Simulation summary

When the reaction MoCp2Cl2* + Si(CH3)3* → MoCp2Cl* + SiCl(CH3)3* on Mo(110) is calculated with harmonic transition-state theory on r²SCAN+rVV10//rev-vdW-DF2 (remark: the same calculation in rev-vdW-DF2 missed its lab check on barriers; the barrier may be far too high, as the path may not begin at the reactant's lowest pose), the 200 °C forward rate constant per site at unit coverages, log10(k/s⁻¹) is -18.9, the 300 °C forward rate constant per site at unit coverages, log10(k/s⁻¹) is -13.2, the 400 °C forward rate constant per site at unit coverages, log10(k/s⁻¹) is -9.3 and the log10 of the reverse reaction rate per site in s⁻¹ at unit coverages and 300 °C is -28.6.
When the Mo adatom on pseudomorphic 2 ML Nb/Ta(110) is calculated with DFT (PBEsol) (remark: the same calculation in r2SCAN+rVV10 missed its lab check on metal adatoms; the added element's arrangement is assumed), the adatom binding energy relative to the free atom (negative = bound) is -5.376 eV.